Computed values

Calculations on Se on C's site in 3C-SiC (space group F-43m) with HSE yield a nearest-neighbor Se-Si distance (charge state +2) of 2.24 Å, a selenium displacement from the lattice site in the +2 charge state of 0.00 Å, a nearest-neighbor Se-Si distance (charge state +1) of 2.25 Å, a selenium displacement from the lattice site in the +1 charge state of 0.01 Å, a nearest-neighbor Se-Si distance (charge state 0) of 2.26 Å and a selenium displacement from the lattice site in the 0 charge state of 0.02 Å.